r2SCAN on HSE06 geometries predicts that B on Si's site next to Mg on Si's site in 4H-SiC [P63mc] (4H polytype, charge -1, spin 1, on the quasi-cubic site of Si and the quasi-cubic site of Si, about C1 symmetry, nucleus: C with 3 Si at 1.85 to 1.86 Å and 1 Mg at 2.16 Å, 3.53 Å from the atom with the most spin) (remark: the ground state is unsure; in a test radical the isotropic part was over 25% off the all-electron value) has an isotropic HFCC for ¹³C of 35.0 MHz and an axial component b of the carbon-13 hyperfine tensor (A∥ = a + 2b) of 22.4 MHz.
r2SCAN on HSE06 geometries predicts that Hg on C's site in C [Fd-3m] (charge -1, spin 1/2, about C3v symmetry, nucleus: C with 3 C at 1.48 to 1.51 Å and 1 Hg at 1.92 Å, 3.12 Å from the atom with the most spin, mean of 3 alike) (remark: in a test radical the isotropic part was over 25% off the all-electron value) has an isotropic HFCC for ¹³C of 4.81 MHz and an axial component b of the carbon-13 hyperfine tensor (A∥ = a + 2b) of 6.30 MHz.